pyrochlore Sc$_2$Si$_2$O$_7$ (Fd$\bar{3}$m, cubic), under +4.5% shear between [001] and [110] by rigid-ion Morse (force field) → E$_{strained}$ − E$_{unstrained}$ 1.308 meV per atom, shear stress τ 1.088 GPa